Computed values

[r2SCAN+rVV10] amorphous In₂₅.₂Sn₅.₈Al₅Ga₂.₇O₆₁.₂ (remark: a learned potential made the glass): density = 6.296 g/cm³, Young's modulus = 111 GPa, mean coordination of the cations = 5.42, mean bond length = 2.083 Å, formation energy = -1.97 eV/atom
[DFT-r2SCAN] Fe₆TiWB₂ glass (remark: a learned potential made the glass): density = 8.553 g/cm³, mean coordination = 12.1, mean bond length = 2.530 Å, formation energy = 0.0343 eV/atom
[r2SCAN+rVV10] amorphous Hf₂₃Al₁₆.₆O₃₉.₂N₂₁.₁ (remark: a learned potential made the glass): density = 7.552 g/cm³, Young's modulus = 168 GPa, mean coordination of the cations = 5.32, mean bond length = 2.029 Å, formation energy = -2.78 eV/atom
[r2SCAN+rVV10] amorphous GaGeTe (atomic ratio Ga:Ge:Te = 15:13:72) (remark: a learned potential made the glass): density = 5.447 g/cm³, Young's modulus = 23.8 GPa, mean coordination = 2.78, mean bond length = 2.689 Å, formation energy = -0.0703 eV/atom
[r2SCAN+rVV10] amorphous GeTeS (atomic ratio Ge:Te:S = 9:71:20) (remark: a learned potential made the glass): density = 5.101 g/cm³, Young's modulus = 19.7 GPa, mean coordination = 2.37, mean bond length = 2.654 Å, formation energy = 0.0278 eV/atom
[DFT-r2SCAN] FeYBP glass (atomic ratio Fe:Y:B:P = 59:6:13:22) (remark: a learned potential made the glass): density = 6.287 g/cm³, mean coordination = 10.9, mean bond length = 2.519 Å, formation energy = -0.232 eV/atom
[r2SCAN+rVV10] amorphous Al79Hf21 oxide (remark: a learned potential made the glass): density = 4.799 g/cm³, Young's modulus = 153 GPa, mean coordination of the cations = 4.95, mean bond length = 1.887 Å, formation energy = -3.34 eV/atom
[r2SCAN+rVV10] amorphous In₁₃Al₁₁.₅Sn₈.₇Zn₆.₃O₆₀.₅ (remark: a learned potential made the glass): density = 5.651 g/cm³, Young's modulus = 118 GPa, mean coordination of the cations = 5.12, mean bond length = 2.020 Å, formation energy = -2.14 eV/atom
[DFT-r2SCAN] FeTaSi glass (atomic ratio Fe:Ta:Si = 63:18:19) (remark: a learned potential made the glass): density = 9.402 g/cm³, mean coordination = 12.5, mean bond length = 2.640 Å, formation energy = -0.0619 eV/atom
[r2SCAN+rVV10] amorphous Si43Se36S21 (remark: a learned potential made the glass): density = 2.789 g/cm³, Young's modulus = 23.9 GPa, mean coordination = 2.86, mean bond length = 2.264 Å, formation energy = -0.379 eV/atom
[r2SCAN+rVV10] amorphous Sn₂₀.₅Al₈Si₆.₂O₆₅.₃ (remark: a learned potential made the glass): density = 5.138 g/cm³, Young's modulus = 113 GPa, mean coordination of the cations = 5.21, mean bond length = 1.948 Å, formation energy = -2.23 eV/atom
[r2SCAN+rVV10] amorphous Hf₁₈.₉Sr₁₁.₁Zr₇O₆₃ (remark: a learned potential made the glass): density = 6.982 g/cm³, Young's modulus = 96.4 GPa, mean coordination of the cations = 6.30, mean bond length = 2.251 Å, formation energy = -3.61 eV/atom
[r2SCAN+rVV10] amorphous GeTeSe (atomic ratio Ge:Te:Se = 21:35:44) (remark: a learned potential made the glass): density = 4.743 g/cm³, Young's modulus = 15.0 GPa, mean coordination = 2.46, mean bond length = 2.510 Å, formation energy = -0.0719 eV/atom
[DFT-r2SCAN] amorphous Mg40B21Ti21Zr18 (remark: a learned potential made the glass): density = 3.550 g/cm³, mean coordination = 11.8, mean bond length = 2.908 Å, formation energy = -0.0550 eV/atom
[r2SCAN+rVV10] amorphous Si₂₄.₂P₅Al₄O₆₆.₈ (remark: a learned potential made the glass): density = 2.310 g/cm³, Young's modulus = 68.5 GPa, mean coordination of the cations = 4.03, mean bond length = 1.624 Å, formation energy = -2.88 eV/atom
[r2SCAN+rVV10] amorphous Hf₁₇.₈Y₁₃.₉Si₃.₉O₆₄.₃ (remark: a learned potential made the glass): density = 7.213 g/cm³, Young's modulus = 138 GPa, mean coordination of the cations = 6.32, mean bond length = 2.166 Å, formation energy = -3.72 eV/atom
[r2SCAN+rVV10] amorphous Si₁₃.₂Hf₁₂.₅La₉.₁O₆₅.₂ (remark: a learned potential made the glass): density = 5.889 g/cm³, Young's modulus = 92.7 GPa, mean coordination of the cations = 5.61, mean bond length = 2.107 Å, formation energy = -3.46 eV/atom
[r2SCAN+rVV10] amorphous Al₂₃Si₁₄.₇O₅₉.₂N₃.₁ (remark: a learned potential made the glass): density = 2.811 g/cm³, Young's modulus = 118 GPa, mean coordination of the cations = 4.25, mean bond length = 1.745 Å, formation energy = -2.98 eV/atom
[r2SCAN+rVV10] amorphous Bi₂₉.₈Zn₁₂.₈O₅₇.₄ (remark: a learned potential made the glass): density = 8.016 g/cm³, Young's modulus = 49.7 GPa, mean coordination of the cations = 4.60, mean bond length = 2.180 Å, formation energy = -1.33 eV/atom
[r2SCAN+rVV10] amorphous Si59B24Zr17 oxynitride with 44% N (remark: a learned potential made the glass): density = 3.139 g/cm³, Young's modulus = 127 GPa, mean coordination of the cations = 4.06, mean bond length = 1.751 Å, formation energy = -2.09 eV/atom
[r2SCAN+rVV10] amorphous B₂₇.₅K₇.₅Si₆.₇O₅₈.₃ (remark: a learned potential made the glass): density = 2.124 g/cm³, Young's modulus = 28.8 GPa, mean coordination of the cations = 4.18, mean bond length = 1.949 Å, formation energy = -2.60 eV/atom
[r2SCAN+rVV10] amorphous Sn55Ga25Zn20 oxide (remark: a learned potential made the glass): density = 6.105 g/cm³, Young's modulus = 117 GPa, mean coordination of the cations = 5.25, mean bond length = 2.017 Å, formation energy = -1.77 eV/atom
[r2SCAN+rVV10] amorphous In₂₈.₁Si₉.₉O₆₂ (remark: a learned potential made the glass): density = 5.830 g/cm³, Young's modulus = 98.6 GPa, mean coordination of the cations = 5.29, mean bond length = 2.054 Å, formation energy = -2.13 eV/atom
[r2SCAN+rVV10] amorphous Na34Si34Al32 oxide (remark: a learned potential made the glass): density = 2.484 g/cm³, Young's modulus = 66.1 GPa, mean coordination of the cations = 4.54, mean bond length = 2.000 Å, formation energy = -2.89 eV/atom
[r2SCAN+rVV10] amorphous Ge10Sb10Te58Se22 (remark: a learned potential made the glass): density = 5.335 g/cm³, Young's modulus = 18.7 GPa, mean coordination = 2.42, mean bond length = 2.687 Å, formation energy = -0.000701 eV/atom
[r2SCAN+rVV10] amorphous Sn₂₀Zn₈.₇In₆.₈Ga₂.₃O₆₂.₃ (remark: a learned potential made the glass): density = 6.460 g/cm³, Young's modulus = 124 GPa, mean coordination of the cations = 5.45, mean bond length = 2.062 Å, formation energy = -1.75 eV/atom
[DFT-r2SCAN] TaWB glass (atomic ratio Ta:W:B = 68:6:26) (remark: a learned potential made the glass): density = 15.05 g/cm³, mean coordination = 11.8, mean bond length = 2.775 Å, formation energy = -0.126 eV/atom
[r2SCAN+rVV10] amorphous Zr₃.₃Te₃₀O₆₆.₇ (remark: a learned potential made the glass): density = 5.533 g/cm³, Young's modulus = 47.9 GPa, mean coordination of the cations = 4.33, mean bond length = 1.991 Å, formation energy = -1.34 eV/atom
[r2SCAN+rVV10] amorphous Si oxynitride with 21% N (remark: a learned potential made the glass): density = 2.327 g/cm³, Young's modulus = 86.1 GPa, mean coordination of the cations = 3.97, mean bond length = 1.652 Å, formation energy = -2.46 eV/atom
[r2SCAN+rVV10] amorphous Ta61Ti28Hf11 oxide (remark: a learned potential made the glass): density = 6.866 g/cm³, Young's modulus = 95.8 GPa, mean coordination of the cations = 5.69, mean bond length = 1.972 Å, formation energy = -3.15 eV/atom
[r2SCAN+rVV10] amorphous Si₃₀.₁B₈O₄₁.₅N₂₀.₄ (remark: a learned potential made the glass): density = 2.404 g/cm³, Young's modulus = 109 GPa, mean coordination of the cations = 3.74, mean bond length = 1.626 Å, formation energy = -2.17 eV/atom
[r2SCAN+rVV10] amorphous GeTeSe (atomic ratio Ge:Te:Se = 25:27:48) (remark: a learned potential made the glass): density = 4.559 g/cm³, Young's modulus = 14.9 GPa, mean coordination = 2.54, mean bond length = 2.476 Å, formation energy = -0.105 eV/atom